First-principles data

Measurements on YMoB4 (Pbam) find a band gap of 0.28 eV (resistivity vs temperature). Calculations on YMoB4 (space group Pbam) with HSE06 yield a theoretical direct band gap of 0.64 eV.
With HSE06, we obtain for YPaO4 (space group I4_1/amd, no. 141) a theoretical direct band gap of 4.70 eV.
With HSE06, we obtain for CuFe2GaTe4 (space group I-42m, no. 121) a theoretical direct band gap of 1.83 eV, a density of 5.47 g/cm3 and an energy relative to competing phases of -10 meV per atom.
With HSE06, we obtain for Li4B2O5 (space group C2/c, no. 15) a theoretical direct band gap of 6.96 eV.